Simulation summary

When the decomposition of surface-bound SiI2 to surface-bound SiI and iodine adatom on Cu(111) is calculated with rev-vdW-DF2 (remark: not checked against measurements), the energy change of the surface reaction, each species adsorbed on its own is -0.47 eV.
When SiFN(CH3)2* dissociation to SiN(CH3)2* + F* on the NiSi(111) surface exposing both Ni and Si is calculated with RPBE//rev-vdW-DF2 (remark: not checked against measurements; the surface itself rearranges), the energy change of the surface reaction, each species adsorbed on its own is -0.37 eV.